Zr3Co2Au (space group P4/mmm) | r2SCAN (remark: metallic, and in good metals electrons carry most of the heat) | bulk over shear modulus 2.70 | longitudinal sound speed 4.70 km/s | transverse sound speed 2.34 km/s | mean sound speed 2.63 km/s | Debye temperature 300 K | minimum lattice thermal conductivity 0.77 W/(m K)
TlAu3O6 (space group C2/m) | r²SCAN+rVV10 | energy above hull 0.0 meV/atom | cohesive energy 3.49 eV/atom | density 10.51 g/cm³ | formation energy with spin-orbit coupling -0.413 eV/atom
SnGeSiO6 (space group P312) | HSE06 | calculated band gap 4.21 eV
RbCdIn2Cl5 (space group I4/mcm) | r²SCAN+rVV10 | electrons per atom (filled shells, In 5p) 0.9 | electrons per atom (filled shells, Cl 3p) 5.6 | band centre from the valence band top (filled shells, Cl 3p) -3.19 eV
NdMoO4Br (space group P-1) | HSE06 (remark: 4f levels left out) | calculated least direct gap 3.41 eV
La3Ru2Ga4 (space group C2/m) | r2SCAN | mean Bader charge (La) 1.35 e | mean Bader charge (Ru) -1.00 e | mean Bader charge (Ga) -0.51 e
AgZnCrF6 (space group P-31c) | r²SCAN+U shifted to the HSE06 gap | refractive index at 589 nm (across c) 1.58 | refractive index at 589 nm (along c) 1.56
Pd8Se (space group P-62m) | r2SCAN | field gradient Vzz (Se) -5.51 ×10²¹ V/m² | field gradient's asymmetry (Se) 0.00
ZrTi2Ni4As4 (space group Pm) | r2SCAN | states at the Fermi level per eV per atom of its element (Zr 4d) 0.26 | states at the Fermi level per eV per atom of its element (Ti 3d) 0.47 | states at the Fermi level per eV per atom of its element (Ni 3d) 0.19 | states at the Fermi level per eV per atom of its element (As 4s) 0.006 | states at the Fermi level per eV per atom of its element (As 4p) 0.069
Sr3Mg7Sn4 (space group C2/m) | r2SCAN | states at the Fermi level 0.30 per eV per atom
CaLaPd2In4 (space group Amm2) | r2SCAN | electrons per atom (filled shells, La 5d) 2.2 | band centre from the Fermi level (filled shells, La 5d) -2.51 eV | electrons per atom (filled shells, La 4f) 0.2 | band centre from the Fermi level (filled shells, La 4f) -1.82 eV | electrons per atom (filled shells, Pd 4d) 9.3 | band centre from the Fermi level (filled shells, Pd 4d) -3.35 eV
PdPtB (space group Pmn2_1) | r2SCAN | interband ε2 (0.5 eV) 13 | interband ε2 (0.75 eV) 14 | interband ε2 (1 eV) 12 | interband ε2 (1.25 eV) 9.4 | interband ε2 (1.5 eV) 11 | interband ε2 (2 eV) 17